| Compound | Symmetry | Method | Result |
|---|---|---|---|
| Cu₂NiBS₄ | #82 | r2SCAN | mean Bader charge (Cu) 0.60 e; mean Bader charge (Ni) 0.71 e; mean Bader charge (B) 1.60 e; mean Bader charge (S) -0.88 e |
| Cs₆Br₅ | #12 | r2SCAN+rVV10 | mean Bader charge (Cs) 0.77 e; mean Bader charge (Br) -0.85 e |
| Ce₃TaO₆Br₃ | #176 | r2SCAN+U | mean Bader charge (Ce) 2.26 e; mean Bader charge (Ta) 2.96 e; mean Bader charge (O) -1.28 e; mean Bader charge (Br) -0.68 e |
| sodium tetrachloroiodate | #15 | r2SCAN+rVV10 | mean Bader charge (Na) 0.88 e; mean Bader charge (I) 1.15 e; mean Bader charge (Cl) -0.51 e |
| C₁₄H₁₀F₂N₂O₂ | #14 | r2SCAN+rVV10 | mean Bader charge (C) 0.28 e; mean Bader charge (H) 0.17 e; mean Bader charge (O) -1.24 e; mean Bader charge (N) -0.89 e; mean Bader charge (F) -0.69 e |
| Y2PdCuAl4 | Amm2 | r2SCAN | mean Bader charge (Y) 1.58 e; mean Bader charge (Pd) -3.22 e; mean Bader charge (Cu) -2.23 e; mean Bader charge (Al) 0.57 e |
| SrMgPt₂Ga₄ | #38 | r2SCAN | mean Bader charge (Sr) 1.33 e; mean Bader charge (Mg) 1.58 e; mean Bader charge (Pt) -1.68 e; mean Bader charge (Ga) 0.11 e |
| Sr₃Ca₂Bi₃ | #193 | r2SCAN+rVV10 | mean Bader charge (Sr) 1.26 e; mean Bader charge (Ca) 1.36 e; mean Bader charge (Bi) -2.06 e |